HSE06 predicts that Ho2SbO2 (space group I4/mmm) has a computed bandgap energy of 0.00 eV. HSE06 gives the (100) surface of η-AuSn4 (space group Ccce) (9.8 Å film) (remark: doubtful: the k-mesh, or the interpolation on it, may be too coarse) a N(E) within ~0.2 eV of EF of 0.363 states/eV per atom. MACE-MPA-0 (machine-learned potential) gives a scandium-for-titanium substitution (ScTi) in TiGa6 (space group P6_3/mmc) (1 in 6) a substitutional energy of 0.19 eV. GAM predicts that a manganese-for-silver substitution (MnAg) in Ba2RhAgN (space group P4/mmm) (1 in 6) has a N(E) within ~0.4 eV of EF of 0.538 states/eV per atom, a DOS spin polarization near EF of -14.13 %, a total spin moment ms of the cell of 4.489 μB and a maximum local spin moment of 4.395 μB. r²SCAN gives a neutral tungsten vacancy (VW) (site 2 of 3) in TaNb4W5 (space group P4/mmm) (40-atom cell, from the pure elements) an E_form of 3.16 eV. vdW-DF-cx predicts that NiCuF6 (11-20) (space group R-3) (12.2 Å film) (remark: doubtful: it includes the strain energy of another functional's geometry) has an E_surf of 0.85 J m⁻². r2SCAN+SOC gives Cd2Hg2ZnS5 (100) (space group I-4m2) (8.1 Å film) (remark: doubtful: it includes the strain energy of another functional's geometry) an E_surf of 0.37 J m⁻². HISS predicts that the (110) surface of Sr2PdAg (space group P4/mmm) (10.6 Å film) has an E_vac − EF of 2.55 eV. r2SCAN+rVV10 predicts that K2MgH4 (space group I4/mmm) (remark: doubtful: it includes the strain energy of another functional's geometry) has an enthalpy of formation of -0.37 eV per atom. vdW-DF-C09 gives the (110) surface of FeCo5 (space group P4/mmm) (6.9 Å film) a net spin moment of 1.82 μ_B/atom. sX-LDA predicts that RbKMgH4 (space group I4mm) has a computed Eg^dir of 4.060 eV. WC gives the (110) surface of Ir2AuZn3 (space group P4/mmm) (6.5 Å film) (remark: doubtful: it includes the strain energy of another functional's geometry) an E_surf of 1.78 J m⁻². r²SCAN predicts that LaAu2ZnAl (100) (space group I-4m2) (6.3 Å film) has an E_vac − EF of 3.81 eV. LDA gives the (110) surface of InGaBi2 (space group I-42d) (4.6 Å film) an electron affinity of 3.76 eV. r²SCAN predicts that a neutral lead vacancy (VPb) (site 1 of 3) in Pb3Zr2TiO9 (space group P3m1) (30-atom cell) has an average outward breathing displacement of the defect's nearest neighbours of 0.172 angstrom and a maximum host-atom displacement of 0.173 angstrom. SevenNet-l3i5 (machine-learned potential) gives a neutral niobium-on-chromium antisite defect (NbCr) in Nb2CrMn (space group Fm-3m) (32-atom cell, from the pure elements) an E_form of 0.44 eV. r²SCAN gives a neutral zinc-on-magnesium antisite defect (ZnMg) (site 1 of 3) in Mg3Hg2ZnTe6 (space group P3m1) (36-atom cell) an average outward breathing displacement of the defect's nearest neighbours of -0.111 angstrom and a maximum host-atom displacement of 0.131 angstrom. HSE06 gives RuCu3Al4 (space group P4/mmm) a N(E) within ~0.4 eV of EF of 0.278 states/eV per atom. vdW-DF3-opt2 predicts that Ti2V3Si4 (010) (space group P2_1/c) (12.8 Å film) has a N(E) within ~0.2 eV of EF of 0.672 states/eV per atom. r²SCAN gives ZrSnGeSiO8 (space group P1) a computed bandgap energy of 3.85 eV. SevenNet-0 (machine-learned potential) gives the (11-20) surface of BaVAsO6 (space group P312) (7.5 Å film) an E_surf of 0.41 J m⁻². r2SCAN+SOC predicts that LaAg3Al (100) (space group I4mm) (8.6 Å film) (remark: doubtful) has a N(E) within ~0.2 eV of EF of 0.551 states/eV per atom. PBEsol gives Al substituting for Ga in MnGa4 (space group R-3m) (1 in 24) a N(E) within ~0.4 eV of EF of 0.398 states/eV per atom, a total spin moment ms of the cell of 0.000 μB and a maximum local spin moment of 1.083 μB. PBEsol predicts that a neutral Cu-on-Zn antisite (site 1 of 3) in Y2Cu3Zn4Al (space group P-4m2) (40-atom cell) (remark: doubtful: it relaxed to a cell whose proportions differ from the given one's by over 8%) has a N(E) within ~0.4 eV of EF of 0.508 states/eV per atom.